[r2SCAN] Sc5Ge4(100) surface (Pnma): surface energy per unit area = 1.4 J/m²
[r2SCAN] Ba2PdGa7(201) surface (P-4m2): surface energy per unit area = 0.8 J/m²
[r2SCAN] Fe3Ni2 (R-3m), (0001) surface: surface energy per unit area = 2.4 J/m²
[r2SCAN] K3Tl3Bi2(110) surface (Cmcm): surface energy per unit area = 0.2 J/m²
[r2SCAN] anhydrous beryllium sulfate(100) surface (I-4): surface energy per unit area = 0.6 J/m²
[r2SCAN] Ru3Si7(111) surface (Im-3m): surface energy per unit area = 1.3 J/m²
[r2SCAN] Ra5Nb4O15 (P-3m1), (10-10) surface: surface energy per unit area = 0.8 J/m²
[r²SCAN+rVV10] Na4Sn2Bi5(110) surface (P2/m) (remark: perhaps lowered by a distortion): surface energy per unit area = 0.3 J/m²
[r²SCAN+rVV10] Cs2TeSe3(011) surface (P21/c): surface energy per unit area = 0.2 J/m²
[r2SCAN] W3B2 (P4/mbm), (221) surface: surface energy per unit area = 3.1 J/m²
[r2SCAN] GdFe2Ge2(102) surface (I4/mmm): surface energy per unit area = 1.4 J/m²
[r2SCAN] La2ZrO5(001) surface (Pnma): surface energy per unit area = 1.0 J/m²